Computed values

| Formula | Case | Method | Ti-I distance (bond that the reaction breaks) [Å] | Ti-I Mayer bond order (bond that the reaction breaks) | Al-C distance (bond that the reaction breaks) [Å] | Al-C Mayer bond order (bond that the reaction breaks) | Ti-C distance (bond that the reaction forms) [Å] | Ti-C Mayer bond order (bond that the reaction forms) |
|---|---|---|---|---|---|---|---|---|
| pre-reaction complex of the gas-phase ligand exchange Ti(CH$_3$)$_2$I$_2$ + Al(CH$_3$)$_3$ → Ti(CH$_3$)$_3$I + Al(CH$_3$)$_2$I | singlet state | ωB97X-D3(BJ) | 2.58 | 1.00 | 1.97 | 1.04 | 4.04 | 0.02 |